At the rev-vdW-DF2//r2SCAN+rVV10 level, the reaction Cl(surface) + 1/2 F2(g) → F(surface) + 1/2 Cl2(g) on Si(100)-(2×1), with one Cl on each dimer atom, after replacing 0.8 Cl per nm² by F (1.18 nm² cell) (remark: r2SCAN+rVV10 missed its lab check on metals) shows a mean reaction energy (from zero up to this coverage) of -1.98 eV.
At the r2SCAN+rVV10 level, the reaction OH(surface) + HF(g) → F(surface) + H2O(g) on hydroxylated m-HfO2 (001) surface, bridging OH density 7.6 nm⁻², following replacement of 5.7 OH nm⁻² by F (in-plane supercell area: 1.05 nm2) (remark: not checked against measurements) shows a mean reaction energy (from zero up to this coverage) of -0.38 eV and a mean reaction energy (from 3.8 per nm² up to this coverage) of -0.24 eV.
At the HSE06//r2SCAN+rVV10 level, the reaction OH(surface) + HF(g) → F(surface) + H2O(g) on rearranged form of amorphous SiO2 with OH, after replacing 4.1 OH per nm² by F (1.45 nm² cell) (remark: not checked against measurements; a rebuilt layer, which a real surface needn't reach; one patch of a glass that a learned potential made) shows a mean reaction energy (from zero up to this coverage) of -0.34 eV and a mean reaction energy (from 2.8 per nm² up to this coverage) of -0.28 eV.
At the RPBE//r2SCAN+rVV10 level, the reaction HI(g) → I(surface) + 1/2 H2(g) on (010) face of orthorhombic NiSi (Pnma, b shortest), initially bare, with iodine adsorbed at an areal density of 3.5 atoms nm⁻² (in-plane supercell area: 1.13 nm2) (remark: not checked against measurements; a rebuilt layer, which a real surface needn't reach; the starting surface has a lower form) shows a mean reaction energy (from zero up to this coverage) of -0.95 eV.